DFT results

Compound & Symmetry & System & Theory & Remark & Defect formation energy [eV] \\
\hline
ordered La$_{2}$S$_{0.5}$Se$_{2.5}$ & Immm & V$_\text{Se}$ (q = 0) (site 1 of 2), 30-atom supercell, elemental reference states & MACE-MPA-0 (machine-learned potential) & - & 3.44 \\
Sr$_{3}$ScIn$_{12}$ & P4/mmm & Sr$_\text{i}$ (q = 0), 32-atom supercell, elemental reference states & r²SCAN+SOC & doubtful: it includes the strain energy of another functional's geometry & 0.37 \\
YFe6Ga6 & Immm & neutral Y-on-Fe antisite (site 1 of 2), 26-atom cell, from the pure elements & r2SCAN & doubtful & 2.42 \\
Ga3Al3N5P & Cm & neutral Al interstitial, 36-atom cell, from the pure elements & LDA & doubtful: it includes the strain energy of another functional's geometry & 3.77 \\
BaIrGa2 & P63/mmc & neutral Ir interstitial, 32-atom cell, from the pure elements & HSE06 & doubtful: it includes the strain energy of another functional's geometry & 0.94 \\
HfPt$_{8}$ & I4/mmm & V$_\text{Pt}$ (q = 0) (next to 2 Hf and 10 Pt), supercell size: 27 atoms, chemical potential limit: Pt-rich & MACE-MPA-0 (machine-learned potential) & - & 1.22 \\
Nb4AsP3 & Cm & neutral Nb vacancy (site 1 of 8), 32-atom cell, from the pure elements & r2SCAN & - & 4.32 \\
HfCo3Al2 & P-3m1 & neutral Hf vacancy, 36-atom cell, from the pure elements & r²SCAN+rVV10 & doubtful: it includes the strain energy of another functional's geometry & 4.77 \\
Zr$_{2}$Pd$_{3}$Te$_{10}$ & P$\bar{1}$ & V$_\text{Pd}$ (q = 0) (site 1 of 2), 30-atom supercell, elemental reference states & rVV10 & - & 1.46 \\
Mg$_{2}$Nb$_{2}$O$_{7}$ & P$\bar{1}$ & V$_\text{O}$ (q = 0) (site 5 of 7), 44-atom supercell, elemental reference states & HSE06 & - & 5.65 \\
CdSnSe$_{2}$ & P$\bar{1}$ & Cd$_\text{Sn}$ (q = 0) (site 2 of 2), 24-atom supercell, elemental reference states & PET-OMat-S+D3(BJ) (machine-learned potential) & - & -0.07 \\
ordered GaP$_{0.75}$Sb$_{0.25}$ & P3m1 & V$_\text{P}$ (q = 0) (site 1 of 3), 32-atom supercell, elemental reference states & PET-OMat-S+D3(BJ) (machine-learned potential) & - & 2.12 \\